First-principles data

Task: estimate the r2SCAN+D3(BJ)-ATM result for lutetium pyrosilicate [C2/m] (at 1.5 gigapascals).
Answer: electron effective mass 0.48 electron masses

Task: estimate the GGA-PBEsol result for ordered ZnS₀.₅Se₀.₂₅Te₀.₂₅ [I4̄2m].
Answer: electron effective mass 0.13 electron masses

Task: estimate the GGA-PBEsol result for 1:2 ordered perovskite barium nickel niobate (uniaxial ε_[112̄0] = -2.25%, ε_⊥ = 0) (remark: doubtful).
Answer: electron effective mass 0.99 electron masses

Q: What does GGA-PBEsol give for PdPbSe₂O₆ [C2/c] (at the lattice parameters of BaPdSe₂O₆)?
A: The electron effective mass is 1.75 electron masses.